Calculated properties

titanium trialuminide [I4/mmm, No. 139], I_i diffusion, at rest I takes a site of Al and pushes that atom out by r2SCAN+rVV10 on rescaled r2SCAN geometries (remark: not checked against measurements; the lowest interstitial has a host atom off its site, which may take a high barrier to reach; a lower, broken-up form of the interstitial isn't counted; the small cell strains the saddle, raising its energy; a lower path may have been missed; reaching this path from the most stable site may cost more) => diffusion barrier in the (001) plane without zero-point correction 2.35 eV, energy barrier to diffusion parallel to the (001) plane with zero-point vibrational energy from r2SCAN 2.34 eV